Al$_3$Ir$_2$Nb (P4/mmm, no. 123) was studied in r²SCAN, where its E$_{form}$ equals -0.84 eV atom⁻¹.
SnGa$_2$ZnN$_4$ (Pm, no. 6) was studied in LDA, where its E$_{form}$ equals -0.49 eV atom⁻¹.
Within MS1, Cr$_3$Mn$_3$Ge$_2$ (R32, no. 155) (remark: doubtful: it includes the strain energy of another functional's geometry) is found to have an E$_{form}$ of 0.07 eV atom⁻¹.
Cr$_4$V$_2$C$_3$N$_3$ (P3m1, no. 156) was studied in r²SCAN+rVV10, where its E$_{form}$ equals -0.48 eV atom⁻¹.
Within GGA-PBEsol, Al$_2$NiPt (I$\bar{4}$m2, no. 119) is found to have an E$_{form}$ of -0.79 eV atom⁻¹.
BiIn$_2$Cu$_2$Co$_2$Sb (P1, no. 1) (P1 order with 50% unlike pairs) was studied in r²SCAN, where its E$_{form}$ equals 0.19 eV atom⁻¹.
Sn$_3$In (I$\bar{4}$2d, no. 122) was studied in rVV10 (remark: doubtful: it includes the strain energy of another functional's geometry), where its E$_{form}$ equals 0.05 eV atom⁻¹.
Within WC, CuGe$_2$SSe$_2$ (P3m1, no. 156) (remark: doubtful: it includes the strain energy of another functional's geometry) is found to have an E$_{form}$ of -0.22 eV atom⁻¹.